Calculated properties

According to GGA-PBEsol, GaAlO₃ (R3) (ε_biax = +2% in the (0001) plane) has a cell volume per atom of 10 A^3/atom.